Calculated properties

[r2SCAN meta-GGA] tetragonal (P42/nmc) ZrO2 with Ga on 12.5% of the cation sites and compensating vacancies on 3.12% of the O sites, clamped to the polar phase's (111) plane at +2% biaxial strain, in its own lowest orientation, one quasi-random Zr28Ga4O62 cell (remark: not checked against measurements; the tetragonal cell is distorted, and is tetragonal only on average): average high-frequency dielectric constant ε_∞ = 4.85